Compound  System  Functional  Rh-C distance (bond that the reaction breaks) [Å]  Rh-C Mayer bond order (bond that the reaction breaks)  Al-Cl distance (bond that the reaction breaks) [Å]  Al-Cl Mayer bond order (bond that the reaction breaks)  Rh-Cl distance (bond that the reaction forms) [Å]  Rh-Cl Mayer bond order (bond that the reaction forms)
intermediate of the gas-phase ligand exchange Rh(EtCp)(cod) + AlCl3 → Rh(cod)Cl + Al(EtCp)Cl2  singlet, with both the old and the new bonds; cod: 1,5-cyclooctadiene  ωB97X-D3(BJ)  2.36  0.62  2.20  0.74  2.42  0.49